Calculated properties

[r²SCAN] Ga2Al4P5As (Cm), +1% biaxial strain in the (001) plane: hole effective mass (harmonic mean over directions) = 0.312 m_e, energy difference ΔE with respect to the unstrained lattice = 1.969 meV/atom, mean in-plane normal stress in the tension-positive convention = 1.566 GPa